According to DFT (r2SCAN), orthorhombic Ti3Ru4Ge [Pmmm, #47] has a unscreened plasma energy of free electrons of 2.42 eV, a least unscreened plasma energy over polarisations of 1.97 eV, a lowest plasmon of 12.03 eV, a sunlight absorbed by an opaque piece of 44 %, a daylight through a 10 nm film of 11 % and a width of hyperbolic range of 0.00 eV. According to r²SCAN+rVV10, Cs3In2Cl7 [I4/mmm] has a unscreened plasma energy of free electrons of 2.36 eV, a least unscreened plasma energy over polarisations of 0.02 eV, a lowest plasmon of 1.61 eV, an interband onset of 3.91 eV, a width of clear window above plasmon of 2.30 eV and a sunlight absorbed by an opaque piece of 67 %. According to DFT (r2SCAN), NiRh2Sn4 [C2/m] has a unscreened plasma energy of free electrons of 4.23 eV, a least unscreened plasma energy over polarisations of 3.26 eV, a lowest plasmon of 15.52 eV, a plasmonic quality −ε1/ε2 at 633 nm of 0.03, a sunlight absorbed by an opaque piece of 41 % and a daylight through a 10 nm film of 25 %. According to DFT (r2SCAN), tetragonal Cu12Zn3Si [P4/mmm, #123] has a unscreened plasma energy of free electrons of 7.51 eV, a least unscreened plasma energy over polarisations of 7.14 eV, a lowest plasmon of 13.15 eV, a plasmonic quality −ε1/ε2 at 633 nm of 2.3, a sunlight absorbed by an opaque piece of 20 % and a daylight through a 10 nm film of 44 %. According to r²SCAN+rVV10, Ba3LaSe4 [Cmmm] has a unscreened plasma energy of free electrons of 2.92 eV, a least unscreened plasma energy over polarisations of 2.78 eV, a lowest plasmon of 1.21 eV, an interband onset of 0.57 eV, a width of clear window above plasmon of 0.03 eV and a sunlight absorbed by an opaque piece of 76 %. According to DFT (r2SCAN), AgZn3Al2 [Pmc21] has a unscreened plasma energy of free electrons of 7.23 eV, a least unscreened plasma energy over polarisations of 4.95 eV, a lowest plasmon of 13.00 eV, a plasmonic quality −ε1/ε2 at 633 nm of 0.99, a sunlight absorbed by an opaque piece of 17 % and a daylight through a 10 nm film of 9 %. At the DFT (r2SCAN) level, tetragonal Rh5Zn [P4/mmm, #123] shows a unscreened plasma energy of free electrons of 6.49 eV, a least unscreened plasma energy over polarisations of 5.43 eV, a plasmonic quality −ε1/ε2 at 633 nm of 0.91, a sunlight absorbed by an opaque piece of 20 %, a daylight through a 10 nm film of 12 % and a width of hyperbolic range of 0.00 eV. At the DFT (r2SCAN) level, Ca2AuZn3Al4 [P-4m2] shows a unscreened plasma energy of free electrons of 5.99 eV, a least unscreened plasma energy over polarisations of 5.55 eV, a lowest plasmon of 12.84 eV, a plasmonic quality −ε1/ε2 at 633 nm of 0.12, a sunlight absorbed by an opaque piece of 34 % and a daylight through a 10 nm film of 25 %. At the DFT (r2SCAN) level, rhombohedral Pd3ZnSb8 [R-3, #148] shows a unscreened plasma energy of free electrons of 3.87 eV, a lowest plasmon of 15.72 eV, a sunlight absorbed by an opaque piece of 37 %, a daylight through a 10 nm film of 13 %, a width of hyperbolic range of 0.00 eV and a mean interband ε2 from 800 to 2500 nm of 41. At the DFT (r2SCAN) level, hexagonal ZrZn2 [P63/mmc, #194] shows a unscreened plasma energy of free electrons of 2.67 eV, a least unscreened plasma energy over polarisations of 1.96 eV, a lowest plasmon of 14.48 eV, a sunlight absorbed by an opaque piece of 47 %, a daylight through a 10 nm film of 29 % and a width of hyperbolic range of 0.00 eV. According to DFT (r2SCAN), orthorhombic YFeAl2 [Cmcm, #63] has a unscreened plasma energy of free electrons of 3.48 eV, a least unscreened plasma energy over polarisations of 3.12 eV, a lowest plasmon of 14.70 eV, a sunlight absorbed by an opaque piece of 45 %, a daylight through a 10 nm film of 23 % and a width of hyperbolic range of 0.00 eV. According to DFT (r2SCAN), monoclinic La2Zn2Si [C2/m, #12] has a unscreened plasma energy of free electrons of 2.28 eV, a least unscreened plasma energy over polarisations of 2.02 eV, a lowest plasmon of 12.55 eV, a sunlight absorbed by an opaque piece of 47 %, a daylight through a 10 nm film of 26 % and a width of hyperbolic range of 0.00 eV. At the DFT (r2SCAN) level, tetragonal Ca3Hg2In [P4/mmm, #123] shows a unscreened plasma energy of free electrons of 5.88 eV, a least unscreened plasma energy over polarisations of 5.21 eV, a lowest plasmon of 6.91 eV, a plasmonic quality −ε1/ε2 at 633 nm of 1.1, a sunlight absorbed by an opaque piece of 28 % and a daylight through a 10 nm film of 45 %. At the DFT (r2SCAN) level, monoclinic Ca3LaIr2 [C2/m, #12] shows a unscreened plasma energy of free electrons of 2.37 eV, a least unscreened plasma energy over polarisations of 2.21 eV, a lowest plasmon of 10.12 eV, a plasmonic quality −ε1/ε2 at 633 nm of 0.03, a sunlight absorbed by an opaque piece of 46 % and a daylight through a 10 nm film of 30 %. According to DFT (r2SCAN), monoclinic Sc6SiSe2S3 [C2/m, #12] has a unscreened plasma energy of free electrons of 3.95 eV, a least unscreened plasma energy over polarisations of 3.66 eV, a lowest plasmon of 18.78 eV, a sunlight absorbed by an opaque piece of 51 %, a daylight through a 10 nm film of 52 % and a width of hyperbolic range of 0.00 eV. At the DFT (r2SCAN) level, tetragonal FeCo3Ir4 [I4/mmm, #139] shows a unscreened plasma energy of free electrons of 5.97 eV, a least unscreened plasma energy over polarisations of 5.07 eV, a plasmonic quality −ε1/ε2 at 633 nm of 0.55, a sunlight absorbed by an opaque piece of 25 %, a daylight through a 10 nm film of 10 % and a width of hyperbolic range of 0.00 eV.